First-principles data

DFT-r2SCAN gives a substitutional Br impurity at the O site in rocksalt CaO (1 in 16) a unit-cell edge length a of 4.871 Å, a ⟨d⟩ from the doped site to its 6 NNs of 2.662 Å and a relative change in volume per atom of 4.872 %.